{"formula": "adsorbate-free β-Ga2O3(010)", "case": "surface Ga atom (bonded to 5 O; 1.7 Å below the adsorbate-free surface's top heavy atom) beside intact adsorbed HfCl4, 0.73 nm⁻² coverage", "xc": "HSE06 ΔSCF on r2SCAN+rVV10 geometries", "remark": "its lab check passed, but had no case like this; the surface is metastable, as it has a lower form; its calibration, in a metal, may not carry over; at best metastable, as a reacted form is lower; a bond of the surface opens", "Ga 2p3/2 binding energy (referenced to the vacuum level of the adsorbate-free surface, calibrated to one measured line) [eV]": 1123.63}
{"formula": "Al(N(CH3)2)3 adsorbed on Al/Sc-terminated Al3Sc(111) precovered with 7.9 Br per nm²", "case": "2.03 nm² surface supercell", "xc": "optB88-vdW//rev-vdW-DF2", "remark": "the same calculation in rev-vdW-DF2 missed its lab check on clean surfaces", "surface binding energy of the adsorbate, Eb (negative if bound) [eV]": -0.97}
{"formula": "tetragonal (P42/nmc) HfO2 with La on 12.5% of the cation sites, Si on 6.25% of the cation sites and compensating vacancies on 3.12% of the O sites", "case": "stress-free, one quasi-random Hf26La4Si2O62 cell", "xc": "PBEsol", "remark": "not checked against measurements; the tetragonal cell is distorted, and is tetragonal only on average", "smallest pseudocubic lattice constant [Å]": 5.118, "intermediate pseudocubic lattice constant [Å]": 5.162, "largest pseudocubic lattice parameter [Å]": 5.171}
{"formula": "O vacancy near the interface of SiO2 on Si3N4 (model 2)", "case": "5.4 Å from interface 1 in a-SiO2, coordinated by 2 Si", "xc": "TASK", "remark": "one site in one model; one charge is only metastable; its rebonding leaves an atom further out short of a bond; the same calculation in HSE06 missed its lab check", "(+2/0) charge transition level above the a-Si3N4 VBM [eV]": -0.47}
{"formula": "gallium(III) arsenide", "case": "Ga_As-Si_As, charge +1, spin 1, about Cs symmetry, nucleus: As with 4 Ga at 2.43 to 2.47 Å, 4.11 Å from the atom with the most spin, mean of 2 alike", "xc": "HSE06", "remark": "the ground state is unsure; the isotropic part lacks core polarization; in a test radical the isotropic part was over 25% off the all-electron value", "isotropic hyperfine coupling to arsenic-75 [MHz]": 9.48, "⁷⁵As anisotropic hyperfine constant b (A∥ = a + 2b) [MHz]": 9.81}
{"formula": "reaction Co(Me-amd)2* → Co(CH3NC(CH3)NCH2)(Me-amd)* + H* on Co/Si-terminated CoSi(100) precovered with 10.2 H per nm²", "case": "1.56 nm² cell, Me-amd: N,N'-dimethylacetamidinate", "xc": "RPBE//rev-vdW-DF2", "remark": "the barrier may be far too high, as the path may not begin at the reactant's lowest pose; the clean surface was searched harder than the layer; it binds differently on the clean surface", "transition-state destabilization relative to the clean surface, both energies referenced to the gas (positive = less stable) [eV]": 3.07}
{"formula": "diamond cubic Si", "sg": "Fd-3m", "case": "Pt on Si's site next to Sn on Si's site, charge +1, spin 1/2, about Cs symmetry, nucleus: Si with 4 Si at 2.34 to 2.36 Å, 6.14 Å from the atom with the most spin, mean of 2 alike", "xc": "PBEsol on HSE06 geometries", "remark": "the isotropic part lacks core polarization", "isotropic ²⁹Si hyperfine parameter A_iso [MHz]": -19.6, "²⁹Si anisotropic hyperfine parameter b (with A∥ = a + 2b) [MHz]": -4.52}
{"formula": "Ru(0001) (clean)", "case": "band of the Ti-Cl stretch of Cl bonded to Ti (one mode per cell) at the reacting site before the step TiCl3* → TiCl2* + Cl* (earlier: TiCl4 dissociates at its bond to Cl), 1.0 nm² supercell", "xc": "PBEsol", "remark": "not checked against measurements", "out-of-plane IR intensity per cell [km/mol]": 33}
{"formula": "α-cristobalite SiO2(101) surface with 4.9 single silanol groups per nm²", "case": "gain peak (mostly the antisymmetric deformation of CH3 bonded to Si) in the infrared difference spectrum (after less before, reacting groups only, field normal to the surface, 20 cm-1 line width) of the step O-H* + SiMe3(OMe) → O-SiMe2(OMe)* + CH4, 1.6 nm² supercell", "xc": "r2SCAN+rVV10", "remark": "not checked against measurements; the product may have lower forms", "gain in integrated IR intensity per cell, taken as that of one line of matching height [km/mol]": 6.0}
{"formula": "fluorinated monoclinic HfO2(001) carrying 7.6 μ-F per nm², after 1.9 HF per nm² have adsorbed", "case": "removal of one surface atom as H2O(g), surface unit cell of 1.05 nm²", "xc": "HSE06//r2SCAN+rVV10", "remark": "not checked against measurements; an upper bound; the starting surface has a lower form", "removal energy at the easiest site found, with any ligands taken from the surface [eV]": 1.70}
{"formula": "aluminium nitride", "case": "Ge_Al-Si_Al, charge +1, spin 1/2, about Cs symmetry, nucleus: N with 3 Al at 1.90 to 1.91 Å and 1 Ge at 1.93 Å, 1.93 Å from the atom with the most spin, mean of 2 alike", "xc": "r2SCAN on HSE06 geometries", "remark": "this charge is never the stable one; in a test radical the isotropic part was over 25% off the all-electron value", "isotropic hyperfine parameter A_iso of ¹⁴N [MHz]": 30.2, "¹⁴N dipolar HFCC A_dip (A∥ = A_iso + 2A_dip) [MHz]": 2.68}
{"formula": "fluorinated (111) surface of cubic bixbyite Y2O3 with 3.1 bridging F atoms per nm²", "case": "C atom (in C5HF6O2; bonded to O and 2 C; one of 2 alike) of reacted hexafluoroacetylacetone (enol) (split into C5HF6O2 (on Y) and H (on O)), 0.52 nm⁻² coverage", "xc": "HSE06 ΔSCF on r2SCAN+rVV10 geometries", "remark": "its lab check passed, but had no case like this; other products may be lower; less sure, as electrons probably drifted into a level that the hole pulls down", "C 1s binding energy (referenced to the vacuum level of the adsorbate-free surface, calibrated to one measured line) [eV]": 292.79}
{"formula": "elementary step Ni(CH2CHCH2)2* → Ni(CH2CHCH2)(CH2CCH2)* + H* on δ-phase Ni2Si(100) in the b < a < c axis setting (Ni termination) with Si pre-adsorbed at 13.4 per nm²", "case": "1.05 nm² surface supercell", "xc": "harmonic transition-state theory on r2SCAN+rVV10//rev-vdW-DF2", "remark": "the same calculation in rev-vdW-DF2 missed its lab check on clean surfaces' barriers; the barrier may be far too high, as the path may not begin at the reactant's lowest pose; the surface itself rearranges; DFT didn't follow the whole path; may be too fast, as any rise to the separated fragments isn't counted", "log10 of the fraction of gas-phase collisions with the surface that lead to reaction at 300 °C": 0.0}
{"formula": "InGaZnO4 (amorphous, low density, 5.53 g/cm³)", "case": "mean spectrum of 8 random O atoms, defect-free quenched configuration #7, spectral broadening 1 eV, measured ZnO peak used as the energy calibration standard", "xc": "r2SCAN with half a core hole", "remark": "not checked against measurements; a learned potential made the glass", "cross-section at the top of the only O K-edge NEXAFS peak [Mb]": 0.97}
{"formula": "trigonal niobium subnitride", "sg": "P-31m, No. 162", "case": "Hf_Nb", "xc": "PBEsol on r2SCAN geometries", "remark": "not checked against measurements", "Hf impurity formation energy, referenced to bulk Hf and bulk Nb [eV]": -0.57}
{"formula": "α-aluminium oxide", "sg": "R-3c, No. 167", "case": "Pt_Al, net spin moment: 1 μB for charge +2, 0 μB for charge +1", "xc": "DD-r2SCAN", "remark": "such values missed their lab check", "PL band width W(0 K) for electron capture by the +2 state [eV]": 0.73}
{"formula": "tetragonal TiTaN2", "sg": "I41/amd, No. 141", "case": "Cr_Ta, ordered phase of the alloy", "xc": "r²SCAN", "remark": "not checked against measurements", "Cr impurity formation energy, referenced to bulk Cr and bulk Ta [eV]": 0.73}
{"formula": "4H-carborundum", "case": "substitutional Mg impurity at the Si site adjacent to a substitutional vanadium impurity at the Si site, 4H polytype, charge +1, Cs symmetry, local vibrational mode: the highest of 4, mostly of atoms other than the defect's Mg, in a phonon gap", "xc": "PBEsol at r2SCAN's lattice", "remark": "its lab check passed, but had no case like this", "harmonic frequency [cm^-1]": 653}
{"formula": "interstitial Ca in borosilicate glass at 4 B : 15 Si", "case": "charge state q = +2, arithmetic mean over cells", "xc": "r2SCAN+rVV10 on r2SCAN geometries", "remark": "not checked against measurements; the glass is a bond-switching model", "activation barrier for moving 10 Å from the ground-state site [eV]": 1.21}
{"formula": "amorphous In-Ga oxide (In:Ga = 2:1)", "case": "Ga atom (bonded to 4 O; to 5 O without the defect; 2.08 Å from the defect) at an O vacancy (charge +2; the missing O was bonded to 2 In and 1 Ga; nearest metals Ga at 2.1 Å, In at 2.3 Å, In at 2.4 Å, In at 3.4 Å and In at 3.6 Å)", "xc": "r²SCAN", "remark": "such values missed their lab check; a learned potential made the glass", "C_Q(⁷¹Ga) [MHz]": 14.3, "η (EFG)": 0.30}
{"formula": "rutile SnO2", "sg": "P42/mnm", "case": "Y on Sn's site, net spin 2 μB at charge +1 and 1 μB at charge 0", "xc": "HISS", "remark": "such barriers missed their lab check, and real ones can be far lower", "height of the crossing point above the initial-state minimum in the configuration coordinate diagram, electron capture at q = +1 [eV]": 0.46, "Marcus barrier height for electron trapping at the defect with charge +1 [eV]": 0.49, "classical hole capture barrier at charge 0 from the configuration coordinate diagram [eV]": 0.04, "hole capture barrier from Marcus theory (initial charge state 0) [eV]": 0.04}
{"formula": "gallium(III) nitride", "case": "As_N-Be_Ga, charge 0, spin 1/2, about Cs symmetry, nucleus: Ga with 4 N at 1.94 to 1.95 Å, 4.77 Å from the atom with the most spin, mean of 2 alike", "xc": "r2SCAN on HSE06 geometries", "site spin magnetisation (Voronoi-cell integration) [electrons]": 0.009}
{"formula": "CuAu-I ordered In0.5Ga0.5As", "case": "S_As, alloy with ordered site occupancies, energetically preferred defect structure taken separately for each charge", "xc": "HSE06", "remark": "not checked against measurements", "change in defect formation energy at -1.5% volumetric strain under hydrostatic deformation, charge state +1, Fermi level at the VBM [meV]": -11, "change in defect formation energy at +1.5% volumetric strain under hydrostatic deformation, charge state +1, Fermi level at the VBM [meV]": 10, "change in defect formation energy at -2% biaxial strain in the (001) plane for charge state +1, with the Fermi level at the VBM [meV]": 54, "change in defect formation energy at +2% biaxial strain in the (001) plane for charge state +1, with the Fermi level at the VBM [meV]": -21, "formation energy at -1% strain under uniaxial stress along [100] (tetragonal axes) relative to the unstrained crystal, charge state +1, energetically most favourable orientation, Fermi level at the valence band maximum [meV]": 47, "formation energy at +1% strain under uniaxial stress along [100] (tetragonal axes) relative to the unstrained crystal, charge state +1, energetically most favourable orientation, Fermi level at the valence band maximum [meV]": 16}
{"formula": "near-interfacial germanium vacancy in a SiO2/Si0.5Ge0.5 heterostructure ((001) orientation, Si0.5Ge0.5 strained to match Si)", "case": "4.9 Å from interface 2 on the Si0.5Ge0.5 side, at a site with 2 Ge and 2 Si nearest neighbours", "xc": "HSE06", "remark": "one site in one model; not converged with the cell's size; this method missed its lab check", "Et − Ev (0/-1), Si0.5Ge0.5 [eV]": 0.17, "energy from the 0/-1 defect transition level up to the Si0.5Ge0.5 CBM [eV]": 0.57, "(0/-1) charge transition level above the a-SiO2 VBM [eV]": 4.85, "thermodynamic transition level (0/-1), energy below the conduction band minimum of amorphous SiO2 [eV]": 2.62}
{"formula": "clean hexagonal La2O3(0001)", "case": "O atom (bonded to H and C, and to 2 La of the surface) of intact adsorbed HCOOH, 0.83 nm⁻² coverage", "xc": "HSE06 ΔSCF on r2SCAN+rVV10 geometries", "remark": "its lab check passed, but had no case like this; the substrate's O line converged slowly; at best metastable, as a reacted form is lower; a bond of the surface opens; a little less sure, as it converged slowly", "O 1s chemical shift referenced to the substrate's own O 1s line [eV]": 3.92}
{"formula": "HfZrO4", "sg": "Pc", "case": "Ti on Hf's site next to interstitial H, polar orthorhombic phase, Hf and Zr in alternate (001) planes, charge 0, spin 1/2, about C1 symmetry, nucleus: Hf with 7 O at 2.02 to 2.26 Å, 3.99 Å from the atom with the most spin", "xc": "DD-PBE0 on HSE06 geometries", "remark": "hardly checked against measurements for such a metal; the isotropic part lacks core polarization", "¹⁷⁷Hf Fermi contact hyperfine interaction [MHz]": 1.34, "¹⁷⁷Hf anisotropic hyperfine parameter b (A∥ = a + 2b) [MHz]": 0.13}
{"formula": "fluorinated anatase TiO2(001), with 4.7 terminal F per nm², after replacing 2.3 O per nm² by 2 F each", "case": "1.28 nm² cell", "xc": "RPBE//r2SCAN+rVV10", "remark": "a rebuilt layer, which a real surface needn't reach", "ΔV_vac relative to the unmodified surface, referenced to the bulk-like potential in the slab interior [eV]": 0.11}
{"formula": "silicon-rich hydrogenated amorphous silicon nitride (SiN:H) with 13% H (modelled as Si52N56H16)", "case": "reaction Si-H + H2 → Si-H + H2 of one molecule with one Si-H bond, at one 1.5 Å bond picked for a low transition state, with the attacked Si bonded to 1 H, 1 N and 2 Si, and the leaving H to 1 Si", "xc": "r2SCAN+rVV10", "remark": "this method missed its lab check on reaction energies; the glass is a bond-switching model; an exchange, so it measures only a rearrangement of the glass; the search may have missed a lower form", "reaction energy ΔE (from the isolated molecule and bare glass, byproduct released as gas, negative if favorable) [eV]": 0.00}
{"formula": "hexagonal tungsten monocarbide", "sg": "P-6m2, No. 187", "case": "self-supporting film (orientation (0001), thickness 1.28 nm), 9 atomic planes, W termination on each side, ordered N adsorption on the top surface at 6.8 atoms nm⁻², [11-20] transport at 300 K", "xc": "PBEsol + non-self-consistent spin-orbit coupling on rescaled r2SCAN geometries", "remark": "not checked against measurements", "ballistic conductance per width G/W at -0.2 eV relative to the Fermi level [G₀/nm]": 8.10, "ballistic conductance per width G/W at -0.1 eV relative to the Fermi level [G₀/nm]": 8.05, "ballistic conductance per width G/W at +0.1 eV relative to the Fermi level [G₀/nm]": 6.85, "ballistic conductance per width G/W at +0.2 eV relative to the Fermi level [G₀/nm]": 6.03}
{"formula": "aqueous-phase hydrolysis of the Cd-S linkage by H3O⁺ in the Cd(OH)(H2O)2-SH cluster representing CdS", "case": "microsolvated by 3 additional H2O, c(etchant) = 1 mol/L, bond hydrolysis", "xc": "r2SCAN-D4/SMD//B3LYP-D4", "remark": "this method missed its lab check; the change with temperature is unreliable; the metal has fewer neighbors than in many solids, so may react far more easily than its film; the metal may hold too few waters; ωB97M-V's barriers on metals are below measured ones", "decadic logarithm of the Eyring–Polanyi rate per bond in s⁻¹ at 80 °C with etchant at 1 mol dm⁻³": 5.1, "decadic logarithm of the Eyring–Polanyi rate per bond in s⁻¹ at 160 °C with etchant at 1 mol dm⁻³": 6.5}
{"formula": "bare (110) face of Mo", "case": "one impact of a neutral 5 eV F atom, 0 K slab, normal-incidence trajectory whose line lies 0.87 Å from one Mo at the top and 0.84 Å from another Mo 2.1 Å under the top, taken at the projectile's force maximum", "xc": "RPBE on r2SCAN geometries", "remark": "not checked against measurements; one trajectory, not a mean", "PE vs. resting slab + distant projectile [eV]": 2.32}
{"formula": "amorphous oxide of Ga and Zn in the atomic ratio 1:5", "case": "O atom (bonded to 4 Zn; 3.75 Å from the defect) at interstitial H (charge -1; as a hydroxyl; nearest metals Ga at 2.4 Å, Zn at 2.4 Å, Zn at 2.8 Å, Zn at 3.0 Å and Zn at 3.1 Å)", "xc": "LAK on r2SCAN geometries", "remark": "such values missed their lab check; a learned potential made the glass; metals trap two of the electrons, and in HSE06 such forms are almost never as stable as charge +1; includes a lasting rearrangement of the glass", "nuclear quadrupole coupling constant C_Q of ¹⁷O [MHz]": 1.46}